At the r2SCAN ΔSCF on r2SCAN+rVV10 geometries level, a surface Co atom (bonded to 6 Si, and to C and Al of the adsorbate; level with the adsorbate-free surface's top heavy atom) beside intact adsorbed AlEt3 on CoSi₂(111) (bare, Si-Co-Si termination) (areal coverage of 0.91 per square nanometer) (remark: its lab check passed, but had no case like this; at best metastable, as a reacted form is lower) shows a ΔBE(Co 2p3/2) vs. the substrate peak of -0.08 eV, an initial-state term of ΔEB(Co 2p3/2) relative to the substrate line of 0.15 eV and a relaxation contribution to the Co 2p3/2 chemical shift with respect to the substrate peak of -0.23 eV.
At the PBEsol ΔSCF on r2SCAN+rVV10 geometries level, a surface Co atom (bonded to H and 9 Co; level with the adsorbate-free surface's top heavy atom; one of 2 alike) beside reacted H2 (split into 2 × H (on Co)) on bare Co(0001) (coverage 1.19 per nm²) (remark: other products may be lower; about the mean of a spin-split line) shows a ΔBE(Co 2p3/2) vs. the substrate peak of -0.12 eV.